Computed values

CdZnSe (25.7% Cd) (F-43m), random alloy | r²SCAN+rVV10 | energy of mixing: 9.9 meV/atom | regular solution parameter Ω: 0.104 eV per shared site | ρ_calc: 5.45 g/cm³ | deviation from Vegard's law, (V − V_Vegard)/V_Vegard: -0.2 %
CuAu-ordered Ga2AsP, O_P center | DD-RSH-CAM | (0/+) CTL above the VBM: 1.08 eV | (0/+) CTL below the CBM: 0.83 eV | (-/0) CTL above the VBM: 1.09 eV | (-/0) CTL below the CBM: 0.82 eV
tetragonal Ru2Sr3O7, (101) facet, top layer half a plane of Sr, then O, Sr and O | DFT-r2SCAN | workfunction: 2.77 eV
ZrHfO4 (Pc), (Sr_Hf–H_i) defect complex, modeled as an ordered alloy | DFT-HSE06 (remark: the host may rearrange around Sr_Hf–H_i(+2)) | total magnetic moment in charge state +2: 1 μ_B
NiSnS2O8 (C2/m), (001) facet, top layer half a plane of Sn, then O | r²SCAN+U | E_CBM − E_SS (lowest unoccupied surface state): 0.17 eV | azimuthally averaged tensile surface stress: 0.1 N/m
alpha-Al2O3 (R-3c), (C_O–C_O) defect complex | DFT-HSE06 (remark: C_O–C_O(+8) may not be converged; the host may rearrange around C_O–C_O(+8); a level of C_O–C_O may be missing; shallow levels aren't counted) | maximum stable defect charge q: 8 e
Os2Ba6ON6 (R-3), (10-11) facet, top layer N, then Ba and OsN | DFT-r2SCAN | E_surf: 0.62 J/m²
V3BaO8 (P2_1/m), (10-1) facet, top layer O, then V, O, 2 O and VO2, from the bulk band edges | r²SCAN+U | CBM depth below vacuum: 5.26 eV